Co6Pd [P-3m1], Pt substituting for Co (site 2 of 6), 8.33% Pt | GGA-PBEsol | density of states N(E) averaged over approximately EF ± 0.4 eV: 1.014 states/eV per atom | degree of spin polarisation around EF: -53.95 % | total spin moment ms of the cell: 18.93 μ_B | maximum local spin moment: 1.918 μ_B
Zr3RhNiAuZn3 [No. 143], neutral gold-on-zinc antisite defect, cell size N_atoms = 27 | r²SCAN+rVV10 | density of states N(E) averaged over approximately EF ± 0.4 eV: 0.624 states/eV per atom
Hf3Fe4In [No. 12] | TM | density of states N(E) averaged over approximately EF ± 0.4 eV: 0.998 states/eV per atom
ZrBi [No. 198] | BEEF-vdW | density of states N(E) averaged over approximately EF ± 0.4 eV: 0.523 states/eV per atom
YGeBi [No. 63], neutral yttrium-on-bismuth antisite defect, cell size N_atoms = 30 | DFT-LDA | density of states N(E) averaged over approximately EF ± 0.4 eV: 0.423 states/eV per atom
MoIr2 [No. 62] | r²SCAN | density of states N(E) averaged over approximately EF ± 0.4 eV: 0.499 states/eV per atom
La2Pd3TiGe4 [No. 21], cadmium substituting for palladium (5-fold site), 1-in-9 replacement | optB88-vdW | density of states N(E) averaged over approximately EF ± 0.4 eV: 0.491 states/eV per atom
Co2Pt3Ni [P4/mmm], Au substituting for Ni, 25% Au | GGA-PBEsol | density of states N(E) averaged over approximately EF ± 0.4 eV: 1.170 states/eV per atom | degree of spin polarisation around EF: -45.08 % | total spin moment ms of the cell: 21.14 μ_B | maximum local spin moment: 1.944 μ_B
ScHf4N5 [No. 12] | GGA-PBEsol | density of states N(E) averaged over approximately EF ± 0.4 eV: 0.262 states/eV per atom
Zn3GeSb4 [I-42m] | DFT-LDA | density of states N(E) averaged over approximately EF ± 0.4 eV: 0.468 states/eV per atom
Ti3Ru4Al [No. 47] | GGA-PBEsol | density of states N(E) averaged over approximately EF ± 0.4 eV: 0.414 states/eV per atom
MnAl6 [No. 63], silver substituting for manganese, 1-in-6 replacement | DFT-LDA | density of states N(E) averaged over approximately EF ± 0.4 eV: 0.334 states/eV per atom
L12 zirconium trialuminide, tantalum substituting for zirconium, 1-in-8 replacement | MS0 | density of states N(E) averaged over approximately EF ± 0.4 eV: 0.432 states/eV per atom
Fe6AlGe [No. 187], cobalt substituting for iron (site 1 of 2), 1-in-18 replacement | HISS | density of states N(E) averaged over approximately EF ± 0.4 eV: 0.287 states/eV per atom | degree of spin polarisation around EF: -18.34 % | total spin moment ms of the cell: 50.12 μ_B | maximum local spin moment: 3.097 μ_B
Sr2Pt3Al4Ge [P-4m2], Zn substituting for Ge, 1 in 4 | GGA-PBEsol | density of states N(E) averaged over approximately EF ± 0.4 eV: 0.495 states/eV per atom
Ca2Ni4InSi3 [P-4m2], neutral Si-on-Ni antisite (site 3 of 3), 30-atom cell | AM05 | density of states N(E) averaged over approximately EF ± 0.4 eV: 0.532 states/eV per atom